{"formula": "SrZn2Si2", "sg": "Imm2", "case": "(010) face, film 6.6 angstroms in thickness", "xc": "LDA", "workfunction [eV]": 4.00}
{"formula": "PdAu", "sg": "Pm-3m", "case": "(110) face, film 9.1 angstroms in thickness", "xc": "LDA", "workfunction [eV]": 5.55}
{"formula": "TiSnSe4", "sg": "P2/m", "case": "2D form, 2-layer", "xc": "LDA", "workfunction [eV]": 6.03}
{"formula": "Be2YNbSi2", "sg": "P-3m1", "case": "(11-20) face, film 7.5 angstroms in thickness", "xc": "r2SCAN", "workfunction [eV]": 4.18}
{"formula": "TiSi", "sg": "Cmmm", "case": "(100) face, film 7.2 angstroms in thickness", "xc": "PBE", "workfunction [eV]": 3.86}
{"formula": "NaCl-type LuBi", "case": "(001) face, film 15.6 angstroms in thickness", "xc": "revPBE+D3(BJ)", "workfunction [eV]": 3.85}
{"formula": "FeS", "sg": "Pnma", "case": "(001) surface, 8.4 Å film", "xc": "PBE", "remark": "doubtful", "workfunction [eV]": 5.17}
{"formula": "NbAsP", "sg": "C2/m", "case": "(100) surface, 4.0 Å film", "xc": "r2SCAN", "workfunction [eV]": 4.33}